Simulation summary

formula & space group & theory & result \\
\hline
cubic perovskite CsCaBr$_{3}$ & - & r2SCAN+rVV10 & average Bader charge of Cs 0.88 e; average Bader charge of Ca 1.55 e; average Bader charge of Br -0.81 e \\
Ca1 Sr1 Zn3 & Cmcm & r2SCAN & average Bader charge of Sr 1.35 e; average Bader charge of Ca 1.31 e; average Bader charge of Zn -0.89 e \\